The reaction Hf(HCOO)2* + 2 F* → Hf vacancy + HfF2(HCOO)2(g) at a top Hf atom (originally bonded to 6 F) on HfF4(100) (1.52 nm² cell) was studied in r2SCAN+rVV10 (remark: not checked against measurements), where its energy required for desorption of the etch product equals 4.70 eV.
a single substitutional Pt impurity in the surface plane of Cu(110) was studied in r2SCAN+rVV10 on rescaled rev-vdW-DF2 geometries (remark: the same calculation in rev-vdW-DF2 missed its lab check on pure metals), where its Pt_Cu defect formation energy with chemical potentials from solid Pt and solid Cu equals -0.36 eV and its E_segr from a like site at 3.7 Å depth to this site (negative if exothermic) equals 0.28 eV.
Within LAK, NbRh in Pmma (remark: not checked against measurements; the lattice has imaginary phonons at 295 K in one or more functionals) is found to have a ballistic conductance per unit area across the (001) plane of 0.893 ×10¹⁵ S/m², a ballistic conductance per unit area across the (100) plane of 0.680 ×10¹⁵ S/m², a ballistic conductance per unit area across the (010) plane of 0.963 ×10¹⁵ S/m², a ballistic conductance per unit area across the (110) plane of 0.969 ×10¹⁵ S/m², a ballistic conductance per unit area across the (101) plane of 0.882 ×10¹⁵ S/m² and a ballistic conductance per unit area across the (011) plane of 1.02 ×10¹⁵ S/m².
m-ZrO₂ (space group P21/c) with substitutional La at 6.25% and Ge at 3.12% of cation sites plus charge-compensating vacancies at 1.56% of O sites (zero pressure, one Zr₂₉La₂GeO₆₃ SQS) was studied in r2SCAN+rVV10, where its mean Z* of La equals 4.30 e, its mean Z* of Zr equals 5.27 e, its mean Z* of Ge equals 4.02 e and its mean Z* of O equals -2.63 e.
Within r2SCAN+rVV10, the reaction Ru(dmpd)2 → C14H21Ru* + H* (by C-H scission; Ru(dmpd)2 = bis(2,4-dimethylpentadienyl)ruthenium) at a full inhibitor layer of bis(dimethylamino)dimethylsilane (bound by SiMe2(NMe2)2 → SiC6H17N2* + ½ H2; 1.9 per nm²) on Ru(0001) (clean surface) (1.57 nm² surface unit cell) (remark: the inhibitors move aside, over an unknown barrier) is found to have a d(C–H) of the reacting pair at the TS of 1.87 angstrom, a d(H–Ru) of the reacting pair at the TS of 2.46 angstrom and a d(C–Ru) of the reacting pair at the TS of 3.34 angstrom.
An In atom (bonded to 5 O at 2.10 to 2.23 Å) in amorphous multicomponent oxide with In, Ga and Zn cations in a mole ratio of 4:1:1 (non-defective cell, melt-quench realization 3) was studied in r2SCAN with semicore states (remark: such values missed their lab check, which had only other elements; a learned potential made the glass), where its ¹¹⁵In quadrupolar coupling constant C_Q equals 320 MHz.
Within r2SCAN+rVV10, one CH4 molecule in amorphous Si4O5N2 (remark: not checked against measurements; a learned potential made the glass) is found to have an E(host + gas) − E(host) − E(free gas) at the most stable site (median of 5 cells) of -0.10 eV and an incorporation energy with zero-point correction at the most stable site (from the free gas, negative if exothermic, median over 5 cells) of -0.01 eV.
The reaction Si-H* + MoCl5 → Si-Cl* + MoHCl4 on SiO₂(101) (α-cristobalite, 4.9 Si-H/nm²) (1.63 nm² surface unit cell) was studied in optB88-vdW//r2SCAN+rVV10 (remark: not checked against measurements), where its ΔE_rxn (separated reactants → adsorbed products) equals -0.64 eV, its energy of the separated products relative to the separated reactants equals -0.17 eV and its energy of desorption of the volatile product equals 0.47 eV.
Within HSE06 on r2SCAN geometries, zinc on the gallium sublattice at the As-core 90° Shockley partial dislocation in gallium arsenide (GaAs) in F4̄3m, No. 216 (Burgers vector 1/6⟨112⟩, line along ⟨110⟩, glide plane (111), core structure: glide set, with the double-period reconstruction, one defect per 16.0 Å of line) (remark: the same calculation in r2SCAN missed its lab check in Si; includes the potential of a charged line, which depends on the cell) is found to have a defect–dislocation interaction energy at defect charge q = -1, with attraction counted as positive of 0.59 eV.
tetragonal (P42/nmc) ZrO2 with Al on 6.25% of the cation sites, Y on 6.25% of the cation sites and compensating vacancies on 3.12% of the O sites (stress-free, one quasi-random Zr28Al2Y2O62 cell) was studied in r2SCAN+rVV10, where its mass density ρ equals 5.886 g/cm³ and its effective IR-active phonon frequency equals 254 cm^-1.
An O atom (neighbours Ga at 1.85 Å (which has 4 O), In at 2.09 Å (5 O), In at 2.23 Å (5 O); 2.83 Å from the defect) at an O vacancy (charge +2; the missing O was bonded to 3 In and 1 Ga; nearest metals In at 2.2 Å, Ga at 2.2 Å, In at 2.4 Å, In at 2.9 Å and Zn at 3.5 Å) in amorphous InGaZnO₄ (a-InGaZnO₄) was studied in HSE06 on r2SCAN geometries (remark: such values missed their lab check; a learned potential made the glass), where its ¹⁷O quadrupole coupling C_Q (eQV_zz/h) equals -4.56 MHz and its quadrupole asymmetry parameter η equals 0.63.
Within r2SCAN ΔSCF on r2SCAN+rVV10 geometries, AlN(0001) with 0.75 ML OH and 0.25 ML H₂O together capping every top Al atom (remark: its lab check passed, but had no case like this; the slab has an unscreened polarization field; the surface is metastable, as it has a lower form) is found to have a N 1s binding energy (interior line, about 5 Å deep, referenced to the vacuum level, calibrated to one measured line) of 401.79 eV.
the gas-phase dissociative electron attachment e⁻ + SiF2(OEt) → SiF(OEt)⁻ + F was studied in CCSD(T)//ωB97X-D3(BJ) (remark: not checked against measurements), where its reaction threshold energy from thermochemistry at 0 K equals 4.54 eV.
Within rev-vdW-DF2, the Ni(CO)* → Ni* + CO* step on aluminum/nickel-terminated NiAl(110) (remark: this method puts whole depositions too far uphill) is found to have a reaction energy relative to isolated adsorbed species, without coadsorbate interactions of 0.45 eV.
Within optB88-vdW//rev-vdW-DF2, the reaction Ni(iPr-dad)2(g) + 6 SiH2Cl2(g) → NiSi2(s) + iPr-dad(g) + 4 SiHCl3(g) + CH3CHCH2(g) + CH2CCH2(g) + 2 HCN(g) + 6 H2(g) (iPr-dad: 1,4-diisopropyl-1,4-diazabutadiene) (remark: this method missed its lab check, putting depositions too far uphill) is found to have a reaction energy (electronic) of 5.19 eV, a ΔG at 200 °C with each gas at 1 bar of -1.19 eV, a ΔG at 300 °C with each gas at 1 bar of -2.32 eV and a ΔG at 400 °C with each gas at 1 bar of -3.45 eV.
Within ωB97X-D3(BJ), gaseous MoCpCl(CO) (name: carbonylchloro(cyclopentadienyl)molybdenum) is found to have a shortest centre–ligand Mo–C bond distance of 1.985 angstrom, a longest centre–ligand distance r_max(Mo–C) of 2.335 angstrom, a d(Mo–Cl) of 2.306 angstrom, a bond angle ∠(C–Mo–Cl) of 105 °, a C–Mo–Cp bond angle of 114 ° and a Cl–Mo–Cp bond angle of 141 °.
wurtzite AlN with Si on 6.25% of the cation sites and compensating vacancies on 2.08% of the cation sites ((0001) film at +1% biaxial strain, one quasi-random Al44Si3N48 cell) was studied in DFT-PBEsol (remark: not checked against measurements), where its a equals 3.135 angstrom and its lattice parameter c equals 4.945 angstrom.
The reaction HexSH → C6H13* + S* + H* (in which further bonds part too; HexSH = hexanethiol) on Mo(110) (clean surface) (cell footprint 1.12 nm², gas pressure set to 10 Pa) was studied in transition-state theory on optB88-vdW//r2SCAN+rVV10 (remark: r2SCAN+rVV10 missed its lab check on sticking probabilities; crowded by its periodic images; with estimated vibrations), where its log10 of the first-order rate constant for reaction of the adsorbed species, in s⁻¹, at 250 °C equals 4.8.
the reactant complex of the gas-phase reaction Ru(C6H6) + C6H5OH → RuH(OC6H5)(C6H6) (triplet; second reactant: a molecular model of a phenolic hydroxyl; surface modeled: an oxidised carbon mask, or a resist) was studied in ωB97X-D3(BJ), where its Ru-C distance (shortest additional bond between the two reactants) equals 2.21 Å, its Ru-C Mayer bond order (shortest additional bond between the two reactants) equals 0.45, its Ru-C distance (longest additional bond between the two reactants) equals 2.73 Å, its Ru-C Mayer bond order (longest additional bond between the two reactants) equals 0.14, its net charge of the first reactant fragment from Hirshfeld population analysis equals 0.08 e and its net spin population (α − β) on the first reactant moiety equals 1.51.
Within B2GP-PLYP-D3(BJ)//ωB97X-D3(BJ), dissociative electron attachment to gas-phase Si(NH₂)₄ forming NH₂⁻ and Si(NH₂)₃ (remark: not checked against measurements) is found to have a reaction threshold energy from thermochemistry at 0 K of 4.15 eV.
Within LC-ωPBE-D3(BJ)/SMD//B3LYP-D4, the aqueous cleavage of the Si-O bond of Si(CH3)3-OSi(OH)3 (a cluster model of a silylated oxide or low-k film) by HO2⁻ (keeping its O-O bond) (3 added explicit waters, c(etchant) = 1 mol/L, along the associative path) (remark: this method missed its lab check) is found to have a Δ‡G at 25 °C (greatest increase from the reactants or any preceding local minimum) of 82.9 kJ/mol and a log10(k_Eyring/s⁻¹) per bond at 25 °C with 1 mol/L etchant of -1.7.
Within PBEsol + defect scattering theory, the point defect Si_W in tungsten silicide (WSi₂) in I4/mmm, No. 139 (remark: not checked against measurements; only the initial slope, as a whole at.% may add far less; may not be converged with the cell's size) is found to have a direction-averaged residual resistivity per atomic percent in the dilute limit of 206 μΩ cm per at.%.
Within DFT-HSE06, N on Si's site with added H near the interface of Al2O3 on Si(001) (3.5 Å into the Si from interface 1, the upper (001) face of Si against Al2O3) (remark: one site in one model; this method missed its lab check) is found to have an A_iso(29Si) of the atom with the highest spin population, q = +1 of -96.6 MHz.
Within DFT-r2SCAN, the Si-F pair (Si on Al's site and F off-centre on a vacant Al site) in Al in Fm-3m (108-site supercell, 4.48 Å apart, on lattice sites 4.88 Å apart, sharing 1 host neighbour, F beside 3 Al) is found to have a change in relaxation volume upon pair formation of 0.2 Å3, a largest displacement among the host lattice atoms of 0.21 angstrom, a Bader charge on Si of -1.71 e, a shortest Si-Al interatomic distance of 2.72 angstrom, an off-centre shift of silicon relative to its lattice site of 0.10 angstrom and a Bader charge on F of -1.05 e.